With PBEsol, we obtain for Cl substituting for O in Ca3ZnO [R-3m] (1 in 7) a substitution energy E_sub of 3.48 eV.
With HSE06, we obtain for BaBi2O6 [P-31m] a calculated min. direct gap of 2.987 eV. In the lab, it shows a band gap of 1.93 eV (PbSb2O6 type).
With r2SCAN, we obtain for Ni3Ti-type Pd3Ti a density of states within about 0.4 eV of the Fermi energy of 0.454 states/eV per atom.
Calculations on the orthorhombic Sn2InPd2RhY3(010) surface [Amm2] (6.6 Å film) with HSE06 yield a calculated E_gap of 0.00 eV.
With PBEsol, we obtain for tetragonal GaPtTiLi [P4/nmm] a V/N of 14.7 A^3/atom.
Calculations on the point defect Fe_In (site 3 of 6) in monoclinic In3PAs2 [Pm] (8.33% Fe) with PBEsol yield a net spin magnetisation per cell of 2.972 Bohr magnetons and a highest spin moment of any atom of 2.427 Bohr magnetons.
Calculations on the cubic Ga2Sc6N(111) surface [Fm-3m] (20.1 Å film) with PBEsol yield a calculated E_gap of 0.00 eV.
With WC, we obtain for monoclinic Bi2In3La [C2/c] a density of states within about 0.4 eV of the Fermi energy of 0.546 states/eV per atom.
Calculations on the point defect Ti_Cr in AlB2-type chromium diboride [P6/mmm] (1 in 8) with HSE06 yield a density of states within about 0.4 eV of the Fermi energy of 0.162 states/eV per atom, a degree of spin polarisation around EF of 22.98 %, a net spin magnetisation per cell of 15.51 Bohr magnetons and a highest spin moment of any atom of 2.443 Bohr magnetons.
With r²SCAN+SOC, we obtain for the point defect Ag_Zn in trigonal Al2Zn2MgCa [P-3m1] (1 in 12) a density of states within about 0.4 eV of the Fermi energy of 0.352 states/eV per atom.
With HSE12s, we obtain for the (101) surface of Mg5Pt3 [I4/mcm] (11.7 Å film) a work function of 3.64 eV.
With PBEsol, we obtain for Ti3Ru2Cu [P4/mmm] a density of states within about 0.2 eV of the Fermi energy of 0.710 states/eV per atom, a shear modulus (VRH average) of 84.66 GPa, an aggregate Young's modulus Y (VRH) of 222.1 GPa, a C11 of 341.2 GPa, a C12 of 136.6 GPa and a C13 of 141.4 GPa.
Calculations on a (0001)-cut slab of germanium nitride (about 8 Å thick, with P for the outermost N) with r2SCAN yield an electron affinity (EA) of 4.69 eV.
Calculations on the monoclinic Sn2Ag8Mg(110) surface [C2/m] (3.9 Å film) with r2SCAN yield a density of states within about 0.2 eV of the Fermi energy of 0.395 states/eV per atom.
Calculations on a (010)-cut slab of ordered Sr0.5Ca0.5Ga (about 8 Å thick (on the ordered crystal's own axes)) with PBEsol yield a density of states within about 0.2 eV of the Fermi energy of 0.645 states/eV per atom.
With r²SCAN+SOC, we obtain for the point defect Au_Pd (4-fold site) in orthorhombic AgPd3La2P4 [C222] (1 in 9) a density of states within about 0.4 eV of the Fermi energy of 0.316 states/eV per atom.
Calculations on the point defect V_As[0] (site 4 of 4) in a sheet of germanium diarsenide (48-atom cell) with HSE06 yield an ionisation energy of 5.51 eV.
Calculations on the point defect Mo_Hg in cinnabar-type mercury selenide (1 in 12) with r2SCAN (remark: doubtful: the moment doesn't fit the electron count, so bands are partly filled on this k-mesh) yield a net spin magnetisation per cell of 2.333 Bohr magnetons and a highest spin moment of any atom of 1.995 Bohr magnetons.
Calculations on monoclinic nickel bromide [P2_1/c] with PBEsol+DMFT yield a maximum long-time d-shell magnetic moment in the paramagnetic phase of 1.831 Bohr magnetons and a max. instantaneous d moment of 1.877 Bohr magnetons.
Calculations on the point defect V_Sc[0] in tetragonal Rh2ScSi [I4/mmm] (32-atom cell, from the pure elements) with HSE06 (remark: doubtful: it includes the strain energy of another functional's geometry) yield a formation energy E_f of 3.23 eV.
Calculations on the monoclinic AgCaSr(001) surface [C2/m] (7.2 Å film) with PET-OMat-S (machine-learned potential) yield a surface energy of 0.38 J/m².
With PBEsol, we obtain for a neutral Ga vacancy (site 1 of 3) in Y2ZnGa3 [P3m1] (24-atom cell, from the pure elements) (remark: doubtful: it relaxed to a cell whose proportions differ from the given one's by over 8%) a formation energy E_f of 1.61 eV.
With HSE06, we obtain for the point defect Ga_La[0] in tetragonal Ga7AuLa2 [P-4m2] (30-atom cell) a density of states within about 0.4 eV of the Fermi energy of 0.256 states/eV per atom.
With HSE06, we obtain for the (001) surface of NaP [P212121] (5.0 Å film) a calculated E_gap of 1.79 eV.